At the r²SCAN+rVV10 level, a surface Mo atom (bonded to 10 Mo, and to Cl of the adsorbate; level with the adsorbate-free surface's top heavy atom; one of 6 alike) beside reacted InCl3 (split into In (on Mo) and 3 × Cl (on Mo)) on bare (110)-oriented molybdenum surface (surface concentration Γ = 0.89 nm⁻²) (remark: other products may be lower) shows a shortest bond length Mo-Mo of 2.64 Å, a longest bond length Mo-Mo of 3.20 Å and a bond length Mo-Cl (to the adsorbate) of 2.59 Å.